First-principles data

| Compound | Method | Remark | Result |
|---|---|---|---|
| Be-doped GaAs (10^19.25 cm⁻³) grown at 900 °C with an anion share of 0.54 | HSE (33% exact exchange) defect energies in mass action | - | log10 of the free hole concentration p in cm⁻³ 19.25; decimal logarithm of the compensation charge density in cm⁻³ 14.81; log₁₀ solid solubility (cm⁻³) 20.22; chemical-potential supersaturation -0.466 eV |
| Nb-doped WS2 (10^19.5 cm⁻³) grown at 1100 °C with an anion share of 0.5 | VASP (PBEsol) | - | log10 of the free hole concentration p in cm⁻³ 18.99; E_A − E_V 0.110 eV; log₁₀ solid solubility (cm⁻³) 20.76; chemical-potential supersaturation -0.813 eV |
| ZnTe, doped with 10^18.25 cm⁻³ P, grown at 550 °C with anion share 0.6 | HSE (33% exact exchange) defect energies in mass action | - | log10 of the free hole concentration p in cm⁻³ 18.10 |
| GaSb, doped with 10^20.7 cm⁻³ Be, grown at 700 °C with anion share 1 | Our DFT code (r2SCAN) | - | log10 of the free hole concentration p in cm⁻³ 20.69; log₁₀ solid solubility (cm⁻³) 20.65 |
| Mg-doped InP (10^18.4 cm⁻³) grown at 1000 °C with an anion share of 0.9 | Our DFT code (r2SCAN) | - | log10 of the free hole concentration p in cm⁻³ 18.31; chemical-potential supersaturation -0.217 eV |
| GaAs, doped with 10^17.9 cm⁻³ Mg, grown at 750 °C with anion share 0.5 | HSE (33% exact exchange) defect energies in mass action | - | log10 of the free hole concentration p in cm⁻³ 17.84; decimal logarithm of the compensation charge density in cm⁻³ 12.28; chemical-potential supersaturation -0.284 eV |
| Na-doped SnSe (10^17 cm⁻³) grown at 500 °C with an anion share of 1 | VASP (PBEsol with hybrid band edges) | - | log10 of the free hole concentration p in cm⁻³ 19.00; log₁₀ solid solubility (cm⁻³) 20.05; chemical-potential supersaturation -0.641 eV |
| germanium (dopant: gallium, concentration: 10^19.78 atoms/cm³, growth temperature: 700 °C) | Our DFT code (r2SCAN) | - | log10 of the free hole concentration p in cm⁻³ 19.78 |
| GaP incorporating 25% GaAs and 10^17.25 beryllium atoms per cm³, grown at 600 °C with anion share 0.4 under a hydrogen pressure of 10^−1 bar and subsequently heat-treated at 475 °C | VASP (PBEsol with hybrid band edges) | - | log10 of the free hole concentration p in cm⁻³ 17.22; E_A − E_V 0.0345 eV; decimal logarithm of the compensation charge density in cm⁻³ 12.08; chemical-potential supersaturation -0.516 eV |
| ZnTe with 10% ZnSe, doped with 10^16 cm⁻³ P, grown at 1000 °C with anion share 0.4 | VASP (PBEsol with hybrid band edges) | - | log10 of the free hole concentration p in cm⁻³ 17.10; decimal logarithm of the compensation charge density in cm⁻³ 14.37; chemical-potential supersaturation -1.22 eV |
| silicon (dopant: gallium, concentration: 10^18 atoms/cm³, growth temperature: 900 °C) | VASP (PBEsol with hybrid band edges) | - | log10 of the free hole concentration p in cm⁻³ 17.89 |
| P-doped ZnTe (10^19.33 cm⁻³) grown at 800 °C with an anion share of 0.25 | VASP (PBEsol with hybrid band edges) | - | log10 of the free hole concentration p in cm⁻³ 19.31; E_A − E_V 0.0447 eV; decimal logarithm of the compensation charge density in cm⁻³ 17.94; chemical-potential supersaturation 0.187 eV |
| CuAlO2 doped to 10^20.1 cm⁻³ with magnesium, grown at 500 °C in 10^−2 bar of hydrogen with anion and copper shares of 1 and 0.5 respectively, and subsequently annealed at 500 °C | VASP (PBEsol) | hydrogen from H2 or its compound with the anion, whichever gives it the lower chemical potential | log10 of the free hole concentration p in cm⁻³ 18.36; log₁₀ solid solubility (cm⁻³) 21.47; chemical-potential supersaturation -0.465 eV |
| Cu-doped CdTe (10^18.7 cm⁻³) grown at 700 °C with an anion share of 1 | Our DFT code (r2SCAN) | - | log10 of the free hole concentration p in cm⁻³ 18.31; E_A − E_V 0.109 eV; decimal logarithm of the compensation charge density in cm⁻³ 14.5; chemical-potential supersaturation -0.584 eV |
| Zn-doped GaSb (10^19.95 cm⁻³) grown at 700 °C with an anion share of 0.65 | Our DFT code (r2SCAN) | - | log10 of the free hole concentration p in cm⁻³ 19.95; E_A − E_V 0.0106 eV; decimal logarithm of the compensation charge density in cm⁻³ 14.23; chemical-potential supersaturation -0.597 eV |
| Nb-doped WSe2 (10^20.7 cm⁻³) grown at 1100 °C with an anion share of 0.45 | HSE06 defect energies with mass action | - | log10 of the free hole concentration p in cm⁻³ 20.70; log₁₀ solid solubility (cm⁻³) 21.03; chemical-potential supersaturation -0.228 eV |